{"formula": "monoclinic ZrO2", "sg": "P21/c", "case": "Si on Zr's site, charge -1, spin 1/2, about C1 symmetry, nucleus: Si with 3 O at 1.66 to 1.69 Å, part of the defect and with the most spin", "xc": "PBEsol on HSE06 geometries", "net spin on the atom (in its Voronoi cell) [electrons]": 0.559}
{"formula": "amorphous mixed oxide of indium, gallium and zinc in the atomic proportions 1:3:2", "case": "O atom (bonded to 2 Ga and 1 Zn; 2.50 Å from the defect) at interstitial H (charge -1; as H on metal; nearest metals Ga at 1.6 Å, Zn at 1.8 Å, Ga at 3.0 Å, Ga at 3.3 Å and Zn at 3.4 Å)", "xc": "r2SCAN meta-GGA", "remark": "such values missed their lab check; a learned potential made the glass; usually not the lowest form at this charge", "quadrupole coupling C_Q of ¹⁷O [MHz]": 5.16, "field-gradient asymmetry η": 0.46}
{"formula": "an O vacancy near the interface of SiO2 on relaxed Si0.25Ge0.75(001)", "case": "0.1 Å into the Si0.25Ge0.75 from interface 1, total charge 0, reaction: Si-Si + H2 → Si-H + H-Si", "xc": "RPBE", "remark": "one path at one site in one model; not checked against measurements", "reverse barrier [eV]": 1.55}
{"formula": "bare W(110)", "case": "reaction [C5H7O2]* + HfCp2Cl2 → Cl* + [C5H7O2]Hf(C5H5)2Cl* (HfCp2Cl2 = dichlorobis(cyclopentadienyl)hafnium) at a full inhibitor layer of acetylacetone (enol) (bound by Hacac → C5H7O2* + ½ H2; 2.7 per nm²), 1.48 nm² cell", "xc": "r²SCAN+rVV10", "remark": "not checked against measurements", "reaction energy (from the separated reactants to the adsorbed products) [eV]": 0.07}
{"formula": "non-crystalline In2O3", "case": "In atom (bonded to 6 O; 3.43 Å from the defect) at an O vacancy (charge +2; the missing O was bonded to 4 In; nearest metals In at 2.3 Å, In at 2.5 Å, In at 2.5 Å, In at 2.6 Å and In at 3.1 Å)", "xc": "LAK on r²SCAN geometries", "remark": "such values missed their lab check, which had only other elements; a learned potential made the glass", "quadrupole coupling C_Q of ¹¹⁵In [MHz]": 231}
{"formula": "short-circuited Pt/PbTiO3/Pt heterostructure (tetragonal P4mm film, all layers (001)-oriented)", "case": "17 cation planes thick, ending in PbO, fcc Pt strained to fit the film, abrupt single-domain model, with Ca in place of all the outermost cations at its top interface, polarized toward the top interface, planes counted from the interface that the polarization points away from", "xc": "r²SCAN+rVV10", "remark": "not checked against measurements", "out-of-plane polar cation-anion offset in cation plane 13 [Å]": 0.26, "out-of-plane polar cation-anion offset in cation plane 14 [Å]": 0.21, "out-of-plane polar cation-anion offset in cation plane 15 [Å]": 0.25, "out-of-plane polar cation-anion offset in cation plane 16 [Å]": 0.18, "out-of-plane polar cation-anion offset in cation plane 17 [Å]": -0.01}
{"formula": "non-crystalline InGaZnO4", "case": "Zn atom (bonded to 4 O; 2.75 Å from the defect) at interstitial H (charge -1; as a hydroxyl; nearest metals Ga at 2.4 Å, In at 2.6 Å, Ga at 2.7 Å, Zn at 2.8 Å and In at 3.3 Å)", "xc": "HSE06 on r²SCAN geometries", "remark": "such values missed their lab check; a learned potential made the glass; it may ionize in a larger cell; metals trap two of the electrons, and in HSE06 such forms are almost never as stable as charge +1", "quadrupole coupling C_Q of ⁶⁷Zn [MHz]": 23.1}
{"formula": "the gas-phase dissociative electron attachment e⁻ + Zn(OH)(acac) → Zn(OH) + acac⁻", "case": "acac: acetylacetonato", "xc": "B2GP-PLYP-D3(BJ)//ωB97X-D3(BJ)", "remark": "not checked against measurements", "thermochemical threshold energy at 0 K [eV]": 1.40}
{"formula": "the gas-phase silylation Ti(CH3)Cl3 + SiH4 → Ti(SiH3)Cl3 + CH4", "xc": "CCSD(T)//ωB97X-D3(BJ)", "remark": "not checked against measurements", "reaction enthalpy at 298 K [kJ/mol]": -0.6}
{"formula": "β-Si3N4(0001) with 6.0 OH and 6.0 NH per nm², carrying the product of Ru(dmbd)(CO)3 → Ru(dmbd)(CO)2* + CO", "case": "reaction Ru(dmbd)(CO)2* + H2 → Ru(dmbd)(CO)(H2)* + CO, 1.50 nm² supercell", "xc": "rev-vdW-DF2//r²SCAN+rVV10", "remark": "not checked against measurements; the reference surface relaxed to a lower form; the slab has a lower form", "transition-state energy (relative to the separated reactants) [eV]": 1.59, "largest barrier from a minimum on the path itself [eV]": 1.73, "reaction energy (from the separated reactants to the adsorbed products) [eV]": 1.38, "reaction energy (from the separated reactants to the separated products) [eV]": 1.40, "desorption energy of the gaseous product [eV]": 0.02}
{"formula": "Ta2Si", "sg": "I4/mcm", "xc": "r²SCAN + SOC + Boltzmann transport", "remark": "the same calculation in r2SCAN missed its lab check", "phonon-limited resistivity at 673 K (along a) [μΩ cm]": 115, "phonon-limited resistivity at 673 K (along c) [μΩ cm]": 71.0, "phonon-limited resistivity at 673 K (averaged over directions) [μΩ cm]": 95.1}
{"formula": "α-quartz SiO2(0001) with 9.7 geminal OH groups per nm²", "case": "etch step (*O)2Si(OH)2 + HBr(g) → (*O)2SiBr(OH) + H2O(g) (HBr replacing OH), 1.44 nm² surface cell", "xc": "HSE06-D3(BJ)//r²SCAN+rVV10", "remark": "r2SCAN+rVV10 missed its lab check on barriers", "activation barrier (from the adsorbed state) [eV]": 0.97, "transition-state energy (relative to the separated reactants) [eV]": 0.70, "reverse barrier (from the adsorbed products) [eV]": 0.46, "overall barrier (largest rise from any state to a later one, desorption included) [eV]": 0.97}
{"formula": "polar Pca2₁ phase of ZrO2 with 6.25 cat.% Ge", "case": "zero stress, one Zr30Ge2O64 special quasirandom structure (SQS)", "xc": "HSE06 hybrid DFT", "remark": "not checked against measurements", "calculated band gap (counting any defect levels) [eV]": 5.53}
{"formula": "gas-phase dissociative ionization e⁻ + Ru(C2Me2)(CO)3 → Ru(C2Me2)(CO)2 + CO⁺ + 2 e⁻", "case": "C2Me2: 2-butyne", "xc": "ωB97M-V//ωB97X-D3(BJ)", "remark": "not checked against measurements", "thermochemical threshold energy at 0 K [eV]": 15.63}
{"formula": "gas-phase ion-pair formation e⁻ + AlBr3(py) → AlBr2(py)⁺ + Br⁻ + e⁻", "case": "py: pyridine", "xc": "B2GP-PLYP-D3(BJ)//ωB97X-D3(BJ)", "remark": "not checked against measurements", "thermochemical threshold energy at 0 K [eV]": 6.76}
{"formula": "hydrogenated amorphous silicon carbonitride (a-SiCN:H, 39 at.% H, Si36N22C28H54 cell)", "case": "one H2 molecule, most favorable site in one cell, center to nearest glass atom 2.61 Å before insertion, shortest contact after insertion 2.62 Å for H–H, no thermal motion", "xc": "r²SCAN+rVV10", "remark": "the glass is a bond-switching model", "harmonic wavenumber of the guest with the glass held still (highest mode) [cm-1]": 4340, "harmonic wavenumber of the guest with the glass held still (2nd highest mode) [cm-1]": 220, "harmonic wavenumber of the guest with the glass held still (3rd highest mode) [cm-1]": 160}